With rev-vdW-DF2, we obtain for MoCl$_{4}$ on Si-terminated tetragonal MoSi$_{2}$(112) with 5.6 preadsorbed I atoms per nm² (1.24 nm² cell) (remark: the surface itself rearranges; the layer rearranges into a higher form than its reference, and a lower one may exist; the search may have missed a lower arrangement of the layer) a minimum adsorbate–surface Mo–Si distance of 2.45 Å, a shortest bond from adsorbate Mo to surface Mo of 3.27 Å, a minimum adsorbate–surface Cl–Si distance of 2.15 Å and a longest Mo-Cl bond length in the adsorbate of 2.66 Å.